First-principles data

PBEsol+DMFT gives VZrCN (P4mm) a calculated electronic band gap of 0.0 eV.

As measured, Kr (solid, Fm-3m) has a band gap of 11.6 eV (single crystal). HSE06+D3 gives krypton (P63/mmc) a calculated Eg^dir of 8.643 eV, a hole effective mass (harmonic mean over directions) of 3.141 m0, a Hill shear modulus of 0.86 GPa, a polycrystalline Young's modulus (Hill) of 2.16 GPa, a C11 of 2.75 GPa and a C12 of 1.10 GPa.

DFT-PBEsol predicts that VCu2 (Immm) has a mean atomic volume of 12 A^3/atom.

DFT-PBEsol predicts that CrCo7 (P4/mmm) (+3% biaxial strain in the (001) plane, other dimensions held) (remark: doubtful) has a calculated electronic band gap of 0.0 eV.

When Nb3B4 (Immm) is measured, the band gap is 0 eV (metallic, no gap). rev-vdW-DF2 predicts that Nb3B4 (Immm) has a calculated electronic band gap of 0.0 eV.

DFT (LDA) gives Pb2Cd2S3Te (P4mm) (remark: doubtful: it includes the strain energy of another functional's geometry) a formation energy from the elements of -0.4 eV per atom.

PBE+U predicts that Gd4NiIn6Ga6 (Im-3m) has a maximum site-projected spin moment of 6.950 Bohr magnetons.

DFT-HSE06 gives Zr5WZn2 (I4/mmm) (-3% biaxial strain in the (110) plane, other dimensions held) an electronic density of states near the Fermi level (within about 0.2 eV) of 0.821 states/eV per atom.

DFT-r2SCAN predicts that Al2W2O7 (C2/m) (at 10 GPa) has a mean atomic volume of 10 A^3/atom.

SOGGA gives HfFeRhIn (F-43m) an electronic density of states near the Fermi level (within about 0.4 eV) of 0.473 states/eV per atom.

DFT-PBEsol gives Ta2TiVO8 (Cmmm) a formation energy from the elements of -2.8 eV per atom.

PBEsol+DMFT predicts that BaCuSO (Pmmm) (under uniaxial strain of +1.5% in the [001] direction) has a maximum PM-phase persistent d-shell moment of 0.009 Bohr magnetons, a largest instantaneous d-shell magnetic moment of 0.359 Bohr magnetons and a ratio of the quasiparticle effective mass to the band mass of 1.001.

HSEsol predicts that KGaBr6 (P1) (remark: doubtful) has a hole effective mass (harmonic mean over directions) of 2.733 m0.

DFT-PBEsol gives RhIn2 (Fm-3m) a calculated electronic band gap of 0.0 eV.

PBEsol+DMFT predicts that K2NiF4-type distrontium ruthenate has a maximum PM-phase persistent d-shell moment of 0.859 Bohr magnetons, a largest instantaneous d-shell magnetic moment of 1.737 Bohr magnetons and a ratio of the quasiparticle effective mass to the band mass of 1.961.

DFT-r2SCAN gives Sr2AgAuBi2 (P-4m2) (under uniaxial strain of -1% in the [100] direction) a c-axis length of 7.168 Å, a D_calc of 8.189 g/cm3, a mean nearest-neighbour distance of 3.068 Å, a d_min(Sr–first shell) of 3.067 Å, a largest Sr–ligand distance in the first coordination shell of 3.118 Å and an avg. transverse strain εT of 0.343 %.

PET-MAD-S 1.6+D3(BJ) (machine-learned potential) gives N2O (Pnma) a mean atomic volume of 16 A^3/atom.

DFT-PBEsol predicts that Fe2PtNi5 (Cmmm) (biaxially strained by +1.5% in the (001) plane, cell otherwise fixed) has an electronic density of states near the Fermi level (within about 0.2 eV) of 0.798 states/eV per atom, a spin polarization P close to the Fermi level of -59.76 %, a maximum site-projected spin moment of 2.944 Bohr magnetons, a strain energy of 7.091 meV per atom and an average of the two in-plane principal stresses (tension taken as positive) of 6.753 GPa.

mBEEF gives MnRh2Al4 (R-3m) an electronic density of states near the Fermi level (within about 0.2 eV) of 0.298 states/eV per atom, a spin polarization P close to the Fermi level of -29.79 % and a maximum site-projected spin moment of 3.445 Bohr magnetons.

In the lab, BaTiO3 (cubic perovskite, Pm-3m) at ambient pressure shows a bulk modulus of 200 GPa. rigid-ion Morse (force field) predicts that barium titanate (Pm-3m) (at 12 GPa) has a bulk elastic modulus of 217 GPa.

DFT-r2SCAN predicts that Ti4C2TeSe (P-6m2) has a C44 of 121.2 GPa, a Poisson's ratio (Hill) of 0.214, a longitudinal sound velocity vl (polycrystalline) of 7.078 km s⁻¹, a polycrystalline shear wave velocity of 4.270 km s⁻¹ and a Debye temperature ΘD from the average sound velocity of 579.7 K.

MACE-MPA-0 (machine-learned potential) predicts that Y2ZrO3 (P-3m1) has a mean atomic volume of 14 A^3/atom.

PET-OMAD-S (machine-learned potential) predicts that Cd3PtAu2 (P4/mmm) has a Hill shear modulus of 28.35 GPa, a polycrystalline Young's modulus (Hill) of 78.93 GPa, a C11 of 150.2 GPa, a C12 of 99.05 GPa, a C13 of 114.0 GPa and a C33 of 146.6 GPa.

DFT (LDA) gives C9H9ClN2O2 (P-1) (biaxially strained by +2.4% in the (001) plane, cell otherwise fixed) a calculated electronic band gap of 2.4 eV.